Simulation summary

PdAl2 in Fm-3m, no. 225 / r2SCAN-L / density of states N(E) averaged over approximately E_F ± 0.4 eV: 0.402 states/eV per atom
Ta2CrCo3 in R-3m, no. 166 / DFT (PBEsol) / density of states N(E) averaged over approximately E_F ± 0.4 eV: 1.259 states/eV per atom
Pt3Au2Cu4 in C2/m, no. 12, Pt_Cu^0 (next to 3 Au, 3 Cu and 6 Pt), 36-site supercell / hybrid DFT (HSE06) / density of states N(E) averaged over approximately E_F ± 0.4 eV: 0.290 states/eV per atom
BeCu3S4 in P-43m, no. 215 / hybrid DFT (HSE06) / density of states N(E) averaged over approximately E_F ± 0.4 eV: 0.393 states/eV per atom
Hf2TiMoN2 in Amm2, no. 38, O_N (next to 4 Hf, 1 Mo and 1 Ti), sublattice concentration 1/8 / hybrid DFT (HSE06) / density of states N(E) averaged over approximately E_F ± 0.4 eV: 0.375 states/eV per atom
B2 VRu / DFT-LDA / density of states N(E) averaged over approximately E_F ± 0.4 eV: 1.573 states/eV per atom
ordered MoVS2.5Se1.5 in Pm, no. 6, Sb_V (next to 1 S and 5 Se), sublattice concentration 1/4 / rVV10 / density of states N(E) averaged over approximately E_F ± 0.4 eV: 0.542 states/eV per atom / spin polarisation near the Fermi level: 4.03 % / maximum site-projected spin moment: 0.496 μB
ScWCr4 in F-43m, no. 216, Sc_Cr^0, 24-site supercell / r2SCAN-L / density of states N(E) averaged over approximately E_F ± 0.4 eV: 0.647 states/eV per atom